Simulation summary

formula  case  method  remark  initial-state oxygen 1s core-electron binding energy minus its mean value in the film without defects [eV]  initial-state oxygen 1s core-electron binding energy minus that of the same atom without the defect [eV]
amorphous InGaO_x (In/Ga = 1/1)  O atom (bonded to 1 In and 2 Ga; 2.70 Å from the defect) at interstitial H (charge -1; as H on metal; nearest metals Ga at 1.8 Å, In at 1.9 Å, In at 3.0 Å, In at 3.6 Å and In at 3.7 Å)  r²SCAN  not checked against measurements; a learned potential made the glass; usually not the lowest form at this charge; includes a lasting rearrangement of the glass; without the cell's charged background, about 0.2 eV higher per unit of positive charge; with the core hole its sign may differ  -0.16  0.27
amorphous GaZnO_x (Ga/Zn = 5/1)  O atom (bonded to 3 Ga; 3.04 Å from the defect) at interstitial H (charge -1; as H on metal; nearest metals Zn at 1.7 Å, Ga at 1.7 Å, Ga at 2.6 Å, Ga at 2.6 Å and Ga at 3.3 Å)  r²SCAN  not checked against measurements; a learned potential made the glass; usually not the lowest form at this charge; without the cell's charged background, about 0.2 eV higher per unit of positive charge; with the core hole its sign may differ  -0.16  -0.11